Calculated properties

119Sn Mössbauer spectroscopy of SnNi6Ta in #123 was studied in r²SCAN, where its isomer shift against CaSnO3 or SnO2 (Sn) equals 1.34 mm/s, its quadrupole splitting (Sn) equals -0.14 mm/s, its field gradient Vzz (Sn) equals 1.64 ×10²¹ V/m² and its field gradient's asymmetry (Sn) equals 0.00. Within r²SCAN, 119Sn Mössbauer spectroscopy of SnIn3Rb3O8 in #166 is found to have an isomer shift against CaSnO3 or SnO2 (Sn) of 0.32 mm/s, a quadrupole splitting (Sn) of -0.54 mm/s, a field gradient Vzz (Sn) of 6.46 ×10²¹ V/m² and a field gradient's asymmetry (Sn) of 0.00. Within r²SCAN, 119Sn Mössbauer spectroscopy of SnAu6Mg5 in #65 is found to have an isomer shift against CaSnO3 or SnO2 (Sn) of 2.05 mm/s, a quadrupole splitting (Sn) of -0.21 mm/s, a field gradient Vzz (Sn) of 2.32 ×10²¹ V/m² and a field gradient's asymmetry (Sn) of 0.80. The 119Sn Mössbauer spectrum of AuSnIrSe3 in Cmcm was studied in r²SCAN, where its isomer shift against CaSnO3 or SnO2 (Sn) equals 2.27 mm/s, its quadrupole splitting (Sn) equals 1.16 mm/s, its field gradient Vzz (Sn) equals -13.4 ×10²¹ V/m² and its field gradient's asymmetry (Sn) equals 0.50. 119Sn Mössbauer spectroscopy of Sn2InSc3 in #15 was studied in r²SCAN, where its isomer shift against CaSnO3 or SnO2 (Sn) equals 1.99 mm/s, its quadrupole splitting (Sn) equals -1.37 mm/s, its field gradient Vzz (Sn) equals 16.2 ×10²¹ V/m² and its field gradient's asymmetry (Sn) equals 0.37. Within r²SCAN, the 119Sn Mössbauer spectrum of Ca2Zn6Sn in P-3m1 is found to have an isomer shift against CaSnO3 or SnO2 (Sn) of 1.82 mm/s, a quadrupole splitting (Sn) of -0.39 mm/s, a field gradient Vzz (Sn) of 4.70 ×10²¹ V/m² and a field gradient's asymmetry (Sn) of 0.00. Within r²SCAN, 119Sn Mössbauer spectroscopy of SnPd2Mg in #123 is found to have an isomer shift against CaSnO3 or SnO2 (Sn) of 1.49 mm/s, a quadrupole splitting (Sn) of -0.68 mm/s, a field gradient Vzz (Sn) of 8.24 ×10²¹ V/m² and a field gradient's asymmetry (Sn) of 0.00. The 119Sn Mössbauer spectrum of Ba3Rh4Sn4 in I-43m was studied in r²SCAN, where its isomer shift against CaSnO3 or SnO2 (Sn) equals 1.92 mm/s, its quadrupole splitting (Sn) equals 1.14 mm/s, its field gradient Vzz (Sn) equals -13.8 ×10²¹ V/m² and its field gradient's asymmetry (Sn) equals 0.00.